compound & case & functional & remark & activation energy [eV] & energy barrier for the back reaction from the adsorbed product complex [eV] \\
\hline
a-SiO$_{2}$ with F at an areal density of 4.1 × 10¹⁴ cm⁻² & etch step (*O)SiF3 + *Si-F → *O-*Si + SiF4(g) (SiF4 leaving, with a neighbour's F; once the site has reacted with 2 HF), Si site, reactant r(Si-F) = 1.56, 1.57, 1.57 Å and r(Si-O) = 1.60 Å, rupture of the 1.60 Å bond, A$_{cell}$ = 1.45 nm² & HSE06-D3(BJ)//r2SCAN+rVV10 with a ωB97M-V cluster correction & r2SCAN+rVV10 missed its lab check on barriers; one patch of a glass that a learned potential made; one site of one small amorphous model; the surface is metastable, as it has a lower form & 3.41 & 1.28 \\